tetragonal Rb-Cd-In compound RbCdIn6 (P4/mmm) was studied in r²SCAN+rVV10, where its average 700–1350 nm optical absorption per particle volume for a small spherical nanoparticle in water equals 3.4 μm² per μm³ and its average 400–700 nm optical absorption per particle volume for a small spherical nanoparticle in water equals 14.8 μm² per μm³.
Within PBEsol, hexagonal calcium palladium silicide (CaPd3Si2) (P6/mmm) (wavelength: 633, thickness: 10) is found to have an average 700–1350 nm optical absorption per particle volume for a small spherical nanoparticle in water of 6.8 μm² per μm³ and a mean interband contribution to Im ε between 800 and 2500 nm of 27.2.
cubic lithium platinum germanide (Li2PtGe) (F-43m) was studied in r²SCAN, where its average 700–1350 nm optical absorption per particle volume for a small spherical nanoparticle in water equals 1.9 μm² per μm³ and its average 400–700 nm optical absorption per particle volume for a small spherical nanoparticle in water equals 46.9 μm² per μm³.
Within r²SCAN, orthorhombic rhodium aluminum silicide (RhAlSi) (Pnma) is found to have an average 700–1350 nm optical absorption per particle volume for a small spherical nanoparticle in water of 6.6 μm² per μm³ and an average 400–700 nm optical absorption per particle volume for a small spherical nanoparticle in water of 11.0 μm² per μm³.
Pt9Si (Cmmm) was studied in r²SCAN, where its average 700–1350 nm optical absorption per particle volume for a small spherical nanoparticle in water equals 2.8 μm² per μm³ and its average 400–700 nm optical absorption per particle volume for a small spherical nanoparticle in water equals 15.2 μm² per μm³.
Within r²SCAN, orthorhombic lutetium palladium telluride (Lu7Pd2Te2) (Imm2) is found to have an average 700–1350 nm optical absorption per particle volume for a small spherical nanoparticle in water of 6.5 μm² per μm³ and an average 400–700 nm optical absorption per particle volume for a small spherical nanoparticle in water of 22.2 μm² per μm³.
Within r²SCAN, hexagonal Y-Al compound YAl2 (P63/mmc) is found to have an average 700–1350 nm optical absorption per particle volume for a small spherical nanoparticle in water of 5.2 μm² per μm³ and an average 400–700 nm optical absorption per particle volume for a small spherical nanoparticle in water of 11.5 μm² per μm³.
cubic lithium rhodium arsenide (Li2RhAs) (F-43m) was studied in r²SCAN, where its average 700–1350 nm optical absorption per particle volume for a small spherical nanoparticle in water equals 8.1 μm² per μm³ and its average 400–700 nm optical absorption per particle volume for a small spherical nanoparticle in water equals 43.8 μm² per μm³.
Within r²SCAN, YZnSi (P63/mmc) is found to have an average 700–1350 nm optical absorption per particle volume for a small spherical nanoparticle in water of 6.9 μm² per μm³ and an average 400–700 nm optical absorption per particle volume for a small spherical nanoparticle in water of 14.6 μm² per μm³.
tetragonal rubidium palladium silicide (RbPd4Si4) (I4/m) was studied in r²SCAN, where its average 700–1350 nm optical absorption per particle volume for a small spherical nanoparticle in water equals 2.6 μm² per μm³ and its average 400–700 nm optical absorption per particle volume for a small spherical nanoparticle in water equals 9.2 μm² per μm³.
monoclinic palladium niobium sulfide (PdNb2S6) (C2/m) was studied in r²SCAN+rVV10, where its average 700–1350 nm optical absorption per particle volume for a small spherical nanoparticle in water equals 3.8 μm² per μm³ and its average 400–700 nm optical absorption per particle volume for a small spherical nanoparticle in water equals 7.6 μm² per μm³.
tetragonal Mg-Ni-Pt-Sn compound Mg3NiPt2Sn3 (I-4m2) was studied in r²SCAN, where its average 700–1350 nm optical absorption per particle volume for a small spherical nanoparticle in water equals 3.0 μm² per μm³ and its average 400–700 nm optical absorption per particle volume for a small spherical nanoparticle in water equals 36.1 μm² per μm³.